DFT results

[r²SCAN ΔSCF on r²SCAN+rVV10 geometries] amorphous Al2O3 with 7.2 F per nm², surface Al atom (bonded to F and 3 O; 1.6 Å below the adsorbate-free surface's top heavy atom) beside intact adsorbed HF, coverage 0.90 per nm² (remark: its lab check passed, but had no case like this; one small patch, and a learned potential made the glass; the surface is metastable, as it has a lower form; at best metastable, as a reacted form is lower; a bond of the surface opens): Al 2p3/2 relative binding energy (substrate line set to zero) = -0.13 eV, initial-state Al 2p3/2 chemical shift referenced to the substrate signal = -0.59 eV, final-state relaxation term in BE(Al 2p3/2) − BE(substrate Al 2p3/2) = 0.46 eV